Calculated properties

At the RPBE on r2SCAN+rVV10 geometries level, Cr single atom on free-standing graphene with a V_C defect whose 3 nearest-neighbour atoms are substituted by N (remark: not checked against measurements; the saddle is unconfirmed; leaving the opening costs more) shows a barrier to pass through the sheet from where it lands of 1.87 eV. According to RPBE on r2SCAN+rVV10 geometries, single K atom on defective monolayer h-BN (free-standing, single B vacancy) (remark: not checked against measurements) has a barrier to pass through the sheet from where it lands of 5.44 eV. According to rev-vdW-DF2 on r2SCAN+rVV10 geometries, lone Cr atom on a substrate-free pristine 1T-HfS$_{2}$ single layer (remark: not checked against measurements; may not be converged; assumes that the spin changes freely) has a barrier to pass through the sheet from where it lands of 2.77 eV. At the r2SCAN+rVV10 level, single Ca atom on defective monolayer h-BN (divacancy, free-standing) (remark: not checked against measurements; leaving the opening costs more) shows a barrier to pass through the sheet from where it lands of 2.25 eV. According to rev-vdW-DF2 on r2SCAN+rVV10 geometries, one Al atom on a suspended 1H-MoS$_{2}$ monolayer having a single upper-face S vacancy, with 4% biaxial tensile strain (remark: not checked against measurements) has a barrier to pass through the sheet from where it lands (from above) of 2.68 eV and a barrier to pass through the sheet from where it lands (from below) of 1.89 eV. At the RPBE on rev-vdW-DF2 geometries level, isolated Ti atom on defective free-standing ML 1H-TaS$_{2}$ (one V_S, upper S sublayer) (remark: not checked against measurements) shows a barrier to pass through the sheet from where it lands (from above) of 2.22 eV and a barrier to pass through the sheet from where it lands (from below) of 2.22 eV. At the RPBE on r2SCAN+rVV10 geometries level, single Ca adatom on a free-standing pristine GaSe monolayer (remark: not checked against measurements) shows a barrier to pass through the sheet from where it lands of 1.81 eV. According to r2SCAN+rVV10, one Cu atom on free-standing pristine monolayer 1H-MoS2, at 6% biaxial tension (remark: not checked against measurements) has a barrier to pass through the sheet from where it lands of 2.04 eV.